Calculated properties

At the r2SCAN meta-GGA level, Li incorporated on the Zn sublattice in Sr2ZnIn2 (space group C2/m) (1/6 substitution) shows a lattice parameter along the a axis of 11.84 Å, a b of 4.863 Å, a lattice constant c of 12.04 Å, a ⟨d⟩ from the doped site to its 4 NNs of 2.929 Å and an atomic volume change ΔΩ/Ω0 of 0.875 %.
At the MACE-MPA-0 (machine-learned potential) level, Co4Pt5Ni4 (space group I4/m) (remark: without LO-TO splitting) shows a highest Γ-point phonon frequency of 236 1/cm.
At the AM05 level, the (110) surface of Co2NiAg (space group P4mm) (5.5 Å thick film) shows an electronic density of states near the Fermi level (within about 0.2 eV) of 1.119 states/eV per atom, a spin polarization around the Fermi energy of -73.48 % and a maximum spin magnetic moment on a single atom of 1.836 Bohr magnetons.
According to r2SCAN+rVV10, a neutral missing O atom (site 2 of 3) in germanium(IV) oxide (space group Ima2) (in the germanium-rich limit, using a cell of 36 atoms) has a ΔEf of 0.94 eV.
At the r2SCAN meta-GGA level, ordered Zr0.5Ti0.5NbN2 (space group P3m1) shows a lattice parameter along the a axis of 3.015 Å and a lattice constant c of 10.88 Å.
According to DFT (PBEsol), the (010) surface of SmAsTe (space group Pnma) (8.1 Å thick film) has an electronic density of states near the Fermi level (within about 0.2 eV) of 2.965 states/eV per atom, a spin polarization around the Fermi energy of 98.01 % and a maximum spin magnetic moment on a single atom of 5.571 Bohr magnetons.
At the r2SCAN+rVV10 level, a neutral missing Sr atom in SrInP (space group P3m1) (27-atom cell, chemical potentials of the pure elements) (remark: doubtful) shows a ΔEf of 3.60 eV.
At the HSE06 hybrid DFT level, the (10-11) surface of AlB2-type titanium diboride (10.1 Å thick film) shows a work function Φ of 4.55 eV. When TiB2 (P6/mmm) is measured, the work function is 4.19 eV.
According to HSE06 hybrid DFT, the (100) surface of TiNi2Cu (space group Pmmn) (4.2 Å thick film) (remark: doubtful: it includes the strain energy of another functional's geometry) has a surface energy of 1.98 J/m².
According to PBEsol+DMFT, FeRh5Ga4 (space group P4/mmm) has a maximum long-time d-shell magnetic moment in the paramagnetic phase of 2.987 Bohr magnetons and a largest instantaneous d-shell magnetic moment of 3.112 Bohr magnetons.
According to HSE06 hybrid DFT, the (001) surface of Ta2Mn (space group I4/mmm) (14.5 Å thick film) has a computed Eg of 0.00 eV.
According to r2SCAN meta-GGA, ZrTi2Ni4Si4 (space group Immm) has an average volume per atom of 13.2 A^3/atom.